{"formula": "B5CLa(110)", "sg": "No. 99", "case": "14.7 Å thick film", "xc": "LDA", "remark": "doubtful: it includes the strain energy of another functional's geometry", "surface formation energy [J/m2]": 2.37}